Q: What does DFT (r2SCAN) give for Ti₄Cu₃Au intermetallic in P4mm?
A: The formation energy from the elements is -0.22 eV atom⁻¹.

Task: estimate the DFT (r2SCAN) result for vanadium gold nitride (V₂AuN) in R-3m.
Answer: interband part of Im ε(ω) at a photon energy of 0.5 eV 72, interband part of Im ε(ω) at a photon energy of 0.75 eV 47, interband part of Im ε(ω) at a photon energy of 1 eV 39, interband part of Im ε(ω) at a photon energy of 1.25 eV 35, interband part of Im ε(ω) at a photon energy of 1.5 eV 32 and interband part of Im ε(ω) at a photon energy of 2 eV 26